single S-for-Ir substitution 3.5 Å under the terminating Si plane of IrSi(011), crystal axes b, a, c in order of increasing length | rev-vdW-DF2 (remark: a whole plane shifted sideways, so it may depend on the slab's size) | height h of S above the top atoms of the bare surface -3.55 angstrom | off-site displacement of S 0.71 angstrom | distance between S and the closest Si atom 2.22 angstrom | distance between S and the closest Ir atom 2.39 angstrom | Bader charge of the sulfur atom -1.03 e | max. host atom displacement 0.43 angstrom
substitutional S impurity at a lattice site 2.1 Å beneath the (110) surface of Mo | rev-vdW-DF2 | height h of S above the top atoms of the bare surface -1.99 angstrom | off-site displacement of S 0.35 angstrom | distance between S and the closest Mo atom 2.38 angstrom | Bader charge of the sulfur atom -0.91 e | max. host atom displacement 0.23 angstrom
S in place of one Al atom 5.5 Å below the Al-terminated γ-TiAl(110) surface, indices of the four-atom cell | rev-vdW-DF2 | height h of S above the top atoms of the bare surface -5.55 angstrom | off-site displacement of S 0.02 angstrom | distance between S and the closest Ti atom 2.74 angstrom | distance between S and the closest Al atom 2.80 angstrom | Bader charge of the sulfur atom -1.44 e | max. host atom displacement 0.10 angstrom
S in place of one Ru atom 2.2 Å below the Ru/Si-terminated CsCl-type RuSi(110) surface | rev-vdW-DF2 (remark: metastable, as the impurity lies over 1 eV lower away from the site) | height h of S above the top atoms of the bare surface -2.10 angstrom | off-site displacement of S 0.58 angstrom | distance between S and the closest Si atom 2.28 angstrom | distance between S and the closest Ru atom 2.39 angstrom | Bader charge of the sulfur atom -0.76 e | max. host atom displacement 0.42 angstrom
S substituting for one Al atom at a depth of 4.4 Å in Al/Ir-terminated IrAl(110) | rev-vdW-DF2 | height h of S above the top atoms of the bare surface -4.10 angstrom | off-site displacement of S 0.35 angstrom | distance between S and the closest Ir atom 2.32 angstrom | distance between S and the closest Al atom 2.81 angstrom | Bader charge of the sulfur atom -0.18 e | max. host atom displacement 0.13 angstrom
S in place of one Si atom 0.4 Å below the Si-terminated NbSi2(10-12) surface | rev-vdW-DF2 | height h of S above the top atoms of the bare surface -0.29 angstrom | off-site displacement of S 0.24 angstrom | distance between S and the closest Nb atom 2.57 angstrom | distance between S and the closest Si atom 2.62 angstrom | Bader charge of the sulfur atom -0.91 e | max. host atom displacement 0.08 angstrom